First-principles data

monoclinic LaCu3O6 (space group P21/c) was studied in r2SCAN, where its density equals 5.85 g/cm³, its energy above competing phases equals 19 meV/atom and its cohesive energy equals 4.70 eV/atom. tetragonal YMn2P2 (space group I4/mmm) was studied in r2SCAN+rVV10, where its density equals 5.60 g/cm³, its energy above competing phases equals 154 meV/atom, its cohesive energy equals 4.63 eV/atom and its states at Fermi level equals 0.52 per eV per atom. Ca3TiO5 (space group P21/m) was studied in r2SCAN, where its density equals 3.22 g/cm³, its energy above competing phases equals 19 meV/atom and its cohesive energy equals 6.12 eV/atom. orthorhombic Y3NTe3 (space group Imm2) was studied in r2SCAN+rVV10, where its density equals 5.03 g/cm³, its energy above competing phases equals 82 meV/atom and its cohesive energy equals 5.33 eV/atom. Within r2SCANh, orthorhombic LuVO3 (space group Pnma) is found to have a density of 8.37 g/cm³ and an energy above competing phases of -25 meV/atom. orthorhombic Co4Sn5 (space group Fmmm) was studied in r2SCAN, where its density equals 8.77 g/cm³, its energy above competing phases equals 85 meV/atom, its cohesive energy equals 3.83 eV/atom and its states at Fermi level equals 0.39 per eV per atom. monoclinic Ni2Rh2O5 (space group C2/m) was studied in r2SCAN+U, where its density equals 7.06 g/cm³ and its energy above competing phases equals 106 meV/atom. monoclinic WIr3Si4 (space group P21/m) was studied in r2SCAN, where its density equals 12.62 g/cm³, its energy above competing phases equals 50 meV/atom, its cohesive energy equals 6.57 eV/atom and its states at Fermi level equals 0.34 per eV per atom. orthorhombic Ba2AgTaO5 (space group Cmcm) was studied in r2SCAN, where its density equals 7.45 g/cm³, its energy above competing phases equals 13 meV/atom and its cohesive energy equals 5.95 eV/atom. Sc2S5 (space group Imm2) was studied in r2SCAN+rVV10, where its density equals 3.00 g/cm³, its energy above competing phases equals 148 meV/atom, its cohesive energy equals 4.84 eV/atom and its states at Fermi level equals 0.15 per eV per atom. Within r2SCAN, CaNb4Pd2 (space group I4/mmm) is found to have a density of 8.01 g/cm³, an energy above competing phases of 49 meV/atom, a cohesive energy of 5.41 eV/atom and a states at Fermi level of 0.85 per eV per atom. Within r2SCAN+U, orthorhombic Sr3VO5 (space group Pcca) is found to have a density of 5.13 g/cm³ and an energy above competing phases of 0 meV/atom. Within r2SCAN, tetragonal CmCr2Si2C (space group P4/mmm) is found to have a density of 8.20 g/cm³, an energy above competing phases of 4 meV/atom, a cohesive energy of 5.02 eV/atom and a states at Fermi level of 0.32 per eV per atom. monoclinic Zn3Sb2 (space group C2/m) (spin-unpolarized) was studied in r2SCAN+rVV10, where its density equals 5.98 g/cm³, its cohesive energy equals 2.15 eV/atom and its states at Fermi level equals 0.015 per eV per atom. As measured, Zn3Sb2 (orthorhombic) has a density of 6.33 g/cm³. Within r2SCAN+rVV10, trigonal CrZrSe3F (space group P-3m1) is found to have a density of 5.15 g/cm³, an energy above competing phases of 109 meV/atom and a cohesive energy of 4.80 eV/atom. Within r2SCAN, hexagonal Re4FeAlB2 (space group P-6m2) is found to have a density of 14.24 g/cm³, an energy above competing phases of 228 meV/atom, a cohesive energy of 6.43 eV/atom and a states at Fermi level of 0.51 per eV per atom.